Task: estimate the TPSS result for a 2D sheet of ordered Hf₀.₅Zr₀.₅S₂.
Answer: conduction band minimum below the vacuum level 5.25 eV

Task: estimate the DFT (PBEsol) result for Ge substituting for P (GeP) (site 2 of 3) in AlIn₅P₄As₂ (space group Cm, #8) (on 1 of 12 sublattice sites).
Answer: computed widest DOS gap near the Fermi level EF 0.477 eV and computed HOMO-LUMO energy gap ΔEHL 0.000 eV

Task: estimate the WC result for the (010) surface of Ge2SeTe (space group Cm) (12.1 Å film) (remark: doubtful: it includes the strain energy of another functional's geometry).
Answer: surface energy 0.46 J/m2

Q: What does DFT (PBEsol) give for In substituting for Cd (InCd) (site 2 of 2) in Cd₂SeSO₈ (space group Pm, #6) (on 1 of 4 sublattice sites)?
A: The computed widest DOS gap near the Fermi level EF is 1.814 eV and the computed HOMO-LUMO energy gap ΔEHL is 0.000 eV.